Compound; Space group; Method; Computed band gap [eV]
PdSn5O12; P2/m; DFT (r2SCAN); 1.21